Calculated properties

With PBEsol ΔSCF on r²SCAN+rVV10 geometries, we obtain for a surface Ga atom (bonded to 3 O, and to C of the adsorbate; 1.1 Å below the adsorbate-free surface's top heavy atom) beside intact adsorbed C2H4 on amorphous InGaZnO4 with 6.9 OH groups/nm² (θ = 0.86 nm⁻²) (remark: its lab check passed, but had no case like this; one small patch, and a learned potential made the glass; the surface is metastable, as it has a lower form; its calibration, in a metal, may not carry over; a bond of the surface opens) a core-level Ga 2p3/2 binding energy (from the vacuum level of the adsorbate-free surface, calibrated to one measured line) of 1121.59 eV.
Calculations on a surface Ga atom (bonded to 4 N; 1.7 Å below the surface's top heavy atom; one of 6 alike) of GaN(10-10), with one NH2 on each top Ga and one H on each top N with HSE06 ΔSCF on r²SCAN+rVV10 geometries (remark: its lab check passed, but had no case like this; its calibration, in a metal, may not carry over) yield a core-level Ga 2p3/2 binding energy (from the vacuum level, calibrated to one measured line) of 1121.19 eV.